Within HSE06, the Y–vacancy complex (Y_Al–V_Al) in AlN (charge 0, spin 3/2, about Cs symmetry, nucleus: Al with 4 N at 1.87 to 1.89 Å, 1.89 Å from the atom with the most spin, mean of 2 alike) (remark: the isotropic part lacks core polarization) is found to have a ²⁷Al isotropic hyperfine coupling constant of -8.28 MHz and a ²⁷Al anisotropic hyperfine constant b (A∥ = a + 2b) of 0.41 MHz.
Within PBEsol on HSE06 geometries, an Ag-on-Al substitution (Ag_Al) in sapphire (Al2O3) (charge -1, spin 1/2, about C1 symmetry, nucleus: Al with 6 O at 1.82 to 2.01 Å, 2.83 Å from the atom with the most spin) (remark: the isotropic part lacks core polarization) is found to have a ²⁷Al isotropic hyperfine coupling constant of -5.16 MHz and a ²⁷Al anisotropic hyperfine constant b (A∥ = a + 2b) of 0.46 MHz.